Calculated properties

Formula & System & Functional & Remark & Result \\
\hline
Ge–Si bond oxidation in GeH3-SiH3 (SiGe cluster model) by aqueous H2O2 & stepwise oxidative pathway, 1 M etchant, 3 added explicit waters & DLPNO-CCSD(T)/CBS//B3LYP-D4 plus ωB97M-V/SMD solvation & this method missed its lab check & ΔG of the reactant complex vs. separated reactants (25 °C) 27.4 kJ/mol; Gibbs free energy of the intermediate (bond intact) relative to the separated reactants at 25 °C 118.7 kJ/mol; Gibbs energy of the second transition state relative to the separated reactants (Ge-O forms, Ge-Si breaks, O-O breaks and H transfer, 25 °C) 142.2 kJ/mol; G(product complex) − G(separated reactants) at 25 °C -407.1 kJ/mol \\
the aqueous cleavage of the B-O bond of [B(OH)3-OSiH3]⁻ (a cluster model of borosilicate glass) by water & 3 further explicit waters, in pure water, dissociative path & LC-ωPBE-D3(BJ)/SMD//B3LYP-D4 & this method missed its lab check & ΔG of the reactant complex vs. separated reactants (25 °C) 7.1 kJ/mol; Gibbs energy of the first transition state relative to the separated reactants (B-O breaks, 25 °C) 44.8 kJ/mol; G_INT − ΣG(isolated reactants) at 25 °C for the bond-broken intermediate with the vacated site unoccupied 11.7 kJ/mol; Gibbs energy at 25 °C of the second transition state, where the boron–oxygen bond forms, referenced to infinitely separated reactants 46.1 kJ/mol; G(product complex) − G(separated reactants) at 25 °C 16.0 kJ/mol \\
Si–C bond cleavage in the low-k organosilicate cluster model Si(OH)3–CH3 by OH⁻ with N(CH3)4⁺ in aqueous solution & associative reaction path, 1 M etchant as a preformed complex, 3 added explicit waters & r²SCAN-D4/SMD//B3LYP-D4 & this method missed its lab check & ΔG of the reactant complex vs. separated reactants (25 °C) -14.0 kJ/mol; ΔG of TS1 for Si-O bond formation at 25 °C with respect to the separate reactants 45.9 kJ/mol; ΔG(separated reactants → intermediate adduct) at 25 °C 30.7 kJ/mol; ΔG(isolated reactants → transition state 2) for Si–C cleavage accompanied by H transfer at 25 °C 117.5 kJ/mol; G(product complex) − G(separated reactants) at 25 °C -105.5 kJ/mol \\
rupture of the Si–O bond of Si(OSiH3)F2-OSiH3 (a molecular model of SiO2) by H2PO4⁻-assisted water attack in aqueous medium & 3 additional explicit H₂O, etchant at 1 mol L⁻¹, associative reaction path & r²SCAN-D4/SMD//B3LYP-D4 & this method missed its lab check & ΔG of the reactant complex vs. separated reactants (25 °C) 23.6 kJ/mol; ΔG of TS1 for Si-O bond formation at 25 °C with respect to the separate reactants 41.6 kJ/mol; free energy of intermediate 1 (adduct) at 25 °C with respect to the separated reactants 15.0 kJ/mol; Gibbs energy ΔG of the 2nd intermediate (addition complex) relative to the infinitely separated reactants at 25 °C 11.0 kJ/mol; free energy of adduct intermediate IM3 with respect to the isolated reactants at 25 °C 31.5 kJ/mol; Gibbs free energy of the fourth transition state (Si-O bond cleavage) relative to the separated reactants at 25 °C 36.1 kJ/mol \\
wet-etch reaction in which HF in water breaks the Si-Si bond of silicon modeled as a SiH2(SiH3)-SiH3 cluster & no further explicit waters, etchant at 1 mol/L, direct path with no adduct & ωB97M-V/SMD//B3LYP-D4 & this method missed its lab check & ΔG of the reactant complex vs. separated reactants (25 °C) 19.0 kJ/mol; Gibbs energy of the transition state relative to the separated reactants (Si-F forms, Si-Si breaks and H transfer, 25 °C) 187.7 kJ/mol; G(product complex) − G(separated reactants) at 25 °C -80.8 kJ/mol \\
aqueous silicon–hydrogen bond oxidation in the SiH(SiH3)2–H cluster model of Si with HO2⁻ as the oxidant & no further explicit waters, etchant at 1 mol/L & r²SCAN-D4/SMD//B3LYP-D4 & this method missed its lab check; with so few waters the separated reactants lie too high, so the etchant seems too reactive & ΔG of the reactant complex vs. separated reactants (25 °C) 22.5 kJ/mol; G(product complex) − G(separated reactants) at 25 °C -431.2 kJ/mol \\
aqueous-phase P–F bond scission of [PH(O)2-F]⁻ by OH⁻ & adduct-free direct pathway, 1 M etchant, 3 added explicit waters & r²SCAN-D4/SMD//B3LYP-D4 & this method missed its lab check; continuum solvation is poor at so high a charge & ΔG of the reactant complex vs. separated reactants (25 °C) 25.4 kJ/mol; free energy of activation (ΔG‡) measured from the separate reactants for replacing the P-F bond with P-O at 25 °C 79.4 kJ/mol; G(product complex) − G(separated reactants) at 25 °C -43.1 kJ/mol \\
hydrolysis of the Si–Ge bond in the SiGe cluster model Si(OH)3-GeH3 by H2O in aqueous solution & associative mechanism, in pure water, 3 extra water molecules treated explicitly & ωB97M-V/C-PCM//B3LYP-D4 & this method missed its lab check & ΔG of the reactant complex vs. separated reactants (25 °C) 13.2 kJ/mol; free energy of intermediate 1 (adduct) at 25 °C with respect to the separated reactants 55.0 kJ/mol; ΔG‡ of the second TS (Si–Ge scission with H transfer, 25 °C) measured from the separated reactants 84.5 kJ/mol; G_rel of intermediate 2 after bond scission and attachment of a new group to the center (25 °C, reference: separated reactants) 63.0 kJ/mol; G(product complex) − G(separated reactants) at 25 °C -78.9 kJ/mol \\